Computed values

| compound | case | functional | remark | E$_{t}$ − E$_{v}$ (+1/0), a-InGaZnO$_{4}$ [eV] |
|---|---|---|---|---|
| O interstitial at the a-SiO$_{2}$/a-InGaZnO$_{4}$ interface, structural model 2 | 1.1 Å into the amorphous InGaZnO4 from interface 2, bonded to 2 In + 1 Zn at charge +2, bonded to 2 In + 1 Zn at charge -2 | HISS | one site in one model; the defect moves or rebonds away from this site; the same calculation in HSE06 missed its lab check | 1.67 |
| a-Al$_{2}$O$_{3}$/a-InGaZnO$_{4}$ interface with a nearby oxygen vacancy | 1.5 Å into the amorphous InGaZnO4 from interface 1 | r2SCAN | one site in one model; one charge is only metastable; the glass itself may hold the carrier; the carrier is trapped on other atoms nearby; the same calculation in HSE06 missed its lab check | 1.66 |